Computed values

Crystal; System; Functional; Remark; Gibbs energy of the second intermediate relative to the separated reactants (adduct, 25 °C) [kJ/mol]
the aqueous cleavage of the Si-O bond of SiF3-OB(OH)3⁻ (a cluster model of borosilicate glass) by HF with H3O⁺; 3 further explicit waters, etchant at 1 mol/L, its parts already together, associative path; PBE0-D3(BJ)/SMD//B3LYP-D4; this method missed its lab check; -29.1